monoclinic zirconium(IV) oxide (space group P2$_{1}$/c), ($\mathrm{C_{O}}$–$\mathrm{Si_{Zr}}$) defect complex, charge +3, spin 1/2, on the O site with 3 Zr at a mean 2.09 Å, about C1 symmetry, nucleus: O with 1 C at 1.37 Å and 2 Zr at 2.14 to 2.21 Å, 1.37 Å from the atom with the most spin by DFT-HSE06 -> ¹⁷O principal hyperfine coupling constant (smallest in magnitude) 0.47 MHz, oxygen-17 hyperfine interaction tensor eigenvalue with the middle absolute value 1.85 MHz, largest-magnitude principal value of the ¹⁷O hyperfine tensor -38.0 MHz, core-polarisation term of the isotropic ¹⁷O HFCC 8.56 MHz
monoclinic HfO2 (space group P21/c), S on O's site next to a vacancy of Hf, charge -1, spin 1/2, on the O site with 3 Hf at a mean 2.08 Å, about C1 symmetry, nucleus: O with 3 Hf at 2.05 to 2.10 Å, 2.76 Å from the atom with the most spin by DFT-HSE06 (remark: this charge is never the stable one) -> ¹⁷O principal hyperfine coupling constant (smallest in magnitude) -5.01 MHz, oxygen-17 hyperfine interaction tensor eigenvalue with the middle absolute value -5.08 MHz, largest-magnitude principal value of the ¹⁷O hyperfine tensor -10.8 MHz, core-polarisation term of the isotropic ¹⁷O HFCC 1.26 MHz
magnesium monoxide, ($\mathrm{Sc_{Mg}}$–$\mathrm{V_{Mg}}$) defect complex, charge 0, spin 1/2, about Cs symmetry, nucleus: O with 6 Mg at 2.08 to 2.14 Å, 2.93 Å from the atom with the most spin by DFT-HSE06 (remark: HSE06, which gave the structure, may spread the hole too far) -> ¹⁷O principal hyperfine coupling constant (smallest in magnitude) 3.03 MHz, oxygen-17 hyperfine interaction tensor eigenvalue with the middle absolute value 3.06 MHz, largest-magnitude principal value of the ¹⁷O hyperfine tensor -13.3 MHz, core-polarisation term of the isotropic ¹⁷O HFCC 4.40 MHz
α-aluminum(III) oxide (space group R$\bar{3}$c), $\mathrm{Ir_{i}}$ center, charge 0, spin 1/2, about C1 symmetry, nucleus: O with 3 Al at 1.84 to 1.88 Å and 1 Ir at 2.01 Å, 2.01 Å from the atom with the most spin by DFT-HSE06 (remark: this charge is never the stable one) -> ¹⁷O principal hyperfine coupling constant (smallest in magnitude) -15.7 MHz, oxygen-17 hyperfine interaction tensor eigenvalue with the middle absolute value -16.6 MHz, largest-magnitude principal value of the ¹⁷O hyperfine tensor -49.2 MHz, core-polarisation term of the isotropic ¹⁷O HFCC 7.42 MHz
ordered Hf$_{0.5}$Zr$_{0.5}$O$_{2}$ (space group Pc), ($\mathrm{Sr_{Hf}}$–$\mathrm{Sr_{Hf}}$) defect complex, polar orthorhombic phase, Hf and Zr in alternate (001) planes, charge -1, spin 1/2, about C1 symmetry, nucleus: O with 1 O at 2.06 Å, 1 Hf at 2.11 Å, 1 Zr at 2.11 Å and 1 Sr at 2.28 Å, with the most spin by DFT-HSE06 (remark: this charge is never the stable one) -> ¹⁷O principal hyperfine coupling constant (smallest in magnitude) 31.6 MHz, oxygen-17 hyperfine interaction tensor eigenvalue with the middle absolute value 32.6 MHz, largest-magnitude principal value of the ¹⁷O hyperfine tensor -253 MHz, core-polarisation term of the isotropic ¹⁷O HFCC 81.5 MHz
beta-gallium sesquioxide, $\mathrm{Cd_{Ga}}$ center, charge +1, spin 1, on the Ga site with 6 O at a mean 2.00 Å, about Cs symmetry, nucleus: O with 2 Ga at 1.83 Å and 1 Cd at 2.06 Å, 3.14 Å from the atom with the most spin by DFT-HSE06 -> ¹⁷O principal hyperfine coupling constant (smallest in magnitude) -9.14 MHz, oxygen-17 hyperfine interaction tensor eigenvalue with the middle absolute value -9.83 MHz, largest-magnitude principal value of the ¹⁷O hyperfine tensor -48.9 MHz, core-polarisation term of the isotropic ¹⁷O HFCC 10.9 MHz
rutile germanium(IV) oxide, ($\mathrm{As_{Ge}}$–$\mathrm{V_{Ge}}$) defect complex, charge -2, spin 1/2, about C1 symmetry, nucleus: O with 2 Ge at 1.91 to 1.92 Å, with the most spin by DFT-HSE06 -> ¹⁷O principal hyperfine coupling constant (smallest in magnitude) 80.3 MHz, oxygen-17 hyperfine interaction tensor eigenvalue with the middle absolute value 84.5 MHz, largest-magnitude principal value of the ¹⁷O hyperfine tensor -318 MHz, core-polarisation term of the isotropic ¹⁷O HFCC 114 MHz
anatase (titanium(IV) oxide), $\mathrm{Cr_{Ti}}$ center, charge +2, spin 1, about Cs symmetry, nucleus: O with 2 Ti at 1.92 to 1.94 Å and 1 Cr at 2.06 Å, 2.06 Å from the atom with the most spin by DFT-HSE06 (remark: a lower, rearranged state exists; the ground state is unsure) -> ¹⁷O principal hyperfine coupling constant (smallest in magnitude) 1.99 MHz, oxygen-17 hyperfine interaction tensor eigenvalue with the middle absolute value 4.58 MHz, largest-magnitude principal value of the ¹⁷O hyperfine tensor -6.28 MHz, core-polarisation term of the isotropic ¹⁷O HFCC 1.42 MHz
ZrSiO4 (space group I41/amd), La on Zr's site next to N on O's site, charge +1, spin 1/2, about C1 symmetry, nucleus: O with 1 Si at 1.60 Å and 2 Zr at 2.12 to 2.50 Å, 2.28 Å from the atom with the most spin by DFT-HSE06 (remark: a lower, rearranged state exists) -> ¹⁷O principal hyperfine coupling constant (smallest in magnitude) -7.82 MHz, oxygen-17 hyperfine interaction tensor eigenvalue with the middle absolute value -8.33 MHz, largest-magnitude principal value of the ¹⁷O hyperfine tensor -66.5 MHz, core-polarisation term of the isotropic ¹⁷O HFCC 16.0 MHz
tetragonal SrTiO3 (space group I4/mcm), Os on Ti's site, charge +1, spin 3/2, about C1 symmetry, nucleus: O with 2 Ti at 1.87 to 2.04 Å and 2 Sr at 2.69 to 2.70 Å, 4.3 Å from the atom with the most spin by DFT-HSE06 (remark: some of the distortion may be the host's own) -> ¹⁷O principal hyperfine coupling constant (smallest in magnitude) 0.11 MHz, oxygen-17 hyperfine interaction tensor eigenvalue with the middle absolute value 0.12 MHz, largest-magnitude principal value of the ¹⁷O hyperfine tensor -1.28 MHz, core-polarisation term of the isotropic ¹⁷O HFCC 0.29 MHz
hexagonal lanthanum sesquioxide, $\mathrm{Ge_{La}}$ center, charge -2, spin 1/2, about C1 symmetry, nucleus: O with 3 La at 2.24 to 2.33 Å, 2.66 Å from the atom with the most spin by DFT-HSE06 (remark: this charge is never the stable one) -> ¹⁷O principal hyperfine coupling constant (smallest in magnitude) -2.74 MHz, oxygen-17 hyperfine interaction tensor eigenvalue with the middle absolute value -3.40 MHz, largest-magnitude principal value of the ¹⁷O hyperfine tensor -20.2 MHz, core-polarisation term of the isotropic ¹⁷O HFCC 4.35 MHz
HfSiO4 (space group I41/amd), B on Si's site next to N on O's site, charge +3, spin 1/2, about C1 symmetry, nucleus: O with 1 Si at 1.63 Å and 2 Hf at 2.10 to 2.39 Å, 2.81 Å from the atom with the most spin by DFT-HSE06 -> ¹⁷O principal hyperfine coupling constant (smallest in magnitude) -3.23 MHz, oxygen-17 hyperfine interaction tensor eigenvalue with the middle absolute value -3.27 MHz, largest-magnitude principal value of the ¹⁷O hyperfine tensor -10.4 MHz, core-polarisation term of the isotropic ¹⁷O HFCC 1.66 MHz
cubic yttrium sesquioxide (space group Ia$\bar{3}$), ($\mathrm{Si_{Y}}$–$\mathrm{H_{i}}$) defect complex, charge +1, spin 1/2, on the Y site with 6 O at a mean 2.28 Å, about C1 symmetry, nucleus: O with 3 Y at 2.20 Å, 2.9 Å from the atom with the most spin by DFT-HSE06 (remark: this charge is never the stable one) -> ¹⁷O principal hyperfine coupling constant (smallest in magnitude) -15.1 MHz, oxygen-17 hyperfine interaction tensor eigenvalue with the middle absolute value -15.2 MHz, largest-magnitude principal value of the ¹⁷O hyperfine tensor -29.4 MHz, core-polarisation term of the isotropic ¹⁷O HFCC 3.59 MHz
α-quartz silicon(IV) oxide (space group P3$_{2}$21), ($\mathrm{C_{O}}$–$\mathrm{Zr_{Si}}$) defect complex, charge +1, spin 1/2, about C1 symmetry, nucleus: O with 1 Si at 1.61 Å and 1 Zr at 1.93 Å, 2.8 Å from the atom with the most spin by DFT-HSE06 (remark: a lower, rearranged state exists) -> ¹⁷O principal hyperfine coupling constant (smallest in magnitude) -2.81 MHz, oxygen-17 hyperfine interaction tensor eigenvalue with the middle absolute value -3.47 MHz, largest-magnitude principal value of the ¹⁷O hyperfine tensor -18.0 MHz, core-polarisation term of the isotropic ¹⁷O HFCC 3.85 MHz
Si2N2O (space group Cmc21), vanadium (V, which isn't a vacancy) on Si's site, charge -2, spin 3/2, about C1 symmetry, nucleus: O with 1 Si at 1.57 Å and 1 V at 1.92 Å, 1.92 Å from the atom with the most spin by DFT-HSE06 -> ¹⁷O principal hyperfine coupling constant (smallest in magnitude) 1.03 MHz, oxygen-17 hyperfine interaction tensor eigenvalue with the middle absolute value 4.11 MHz, largest-magnitude principal value of the ¹⁷O hyperfine tensor 5.26 MHz, core-polarisation term of the isotropic ¹⁷O HFCC 0.23 MHz
zinc monoxide, ($\mathrm{Ag_{Zn}}$–$\mathrm{Na_{Zn}}$) defect complex, charge -1, spin 1/2, about Cs symmetry, nucleus: O with 3 Zn at 1.94 to 1.95 Å and 1 Ag at 2.26 Å, 2.26 Å from the atom with the most spin, mean of 2 alike by DFT-HSE06 (remark: sensitive to the k-mesh) -> ¹⁷O principal hyperfine coupling constant (smallest in magnitude) -8.41 MHz, oxygen-17 hyperfine interaction tensor eigenvalue with the middle absolute value -8.56 MHz, largest-magnitude principal value of the ¹⁷O hyperfine tensor -52.1 MHz, core-polarisation term of the isotropic ¹⁷O HFCC 12.2 MHz